crystal; case; functional; remark; energy of reaction (final minus initial state) [eV]
Si_3≡C• defect near the interface of SiO₂ on the polar faces of 4H-SiC; 0.8 Å into the 4H-SiC from interface 2, the C face, (000-1), of 4H-SiC against SiO2, total charge 0, reaction: C-H + HCl → C-Cl + H2; r2SCAN+rVV10; "one path at one site in one model; an end point may not be fully relaxed; the reactants have a lower arrangement; the products have a lower arrangement; not checked against measurements"; 4.44
unsaturated Ga bond with As_2O back-bonds near the interface of Al₂O₃ on cation-terminated In₀.₅Ga₀.₅As(001); 0.5 Å into the In0.5Ga0.5As from interface 1, the upper cation-terminated (001) face of In0.5Ga0.5As against Al2O3, total charge 0, reaction: among the atoms of Ga• + HCl, a step that breaks As-In, In-O, O-Al and Cl-H and forms In-O, In-Cl, Ga-H and Al-O; r2SCAN; "one path at one site in one model; an end point may not be fully relaxed; the reactants have a lower arrangement; not checked against measurements"; -0.42